DFT results

formula; space group; method; density [g/cm^3]; average distance from each atom to its closest neighbor [Å]; lattice parameter a [Å]; lattice parameter b [Å]; cell parameter along the c axis [Å]; average of the 12 shortest interatomic distances from the Li site [Å]
LiNaNb2O6; Pmm2, orthorhombic; r²SCAN; 4.126; 1.965; 3.907; 7.830; 4.101; 2.700